DFT results

wurtzite GaN (P63mc), S on N's site next to a vacancy of N, charge +1, spin 1/2, about C1 symmetry, nucleus: Ga with 3 N at 1.93 to 1.95 Å, with the most spin | DD-PBE0 on HSE06 geometries | ⁶⁹Ga quadrupolar coupling constant CQ 38.5 MHz | N↑ − N↓ in the atom's Voronoi cell 0.163 electrons